BeCd3S2Se2 (R3m), +0.5% biaxial strain in the (10-10) plane; DFT-r2SCAN (remark: doubtful); mean electronic relative permittivity 5.831; long-wavelength refractive index (mean over directions) 2.415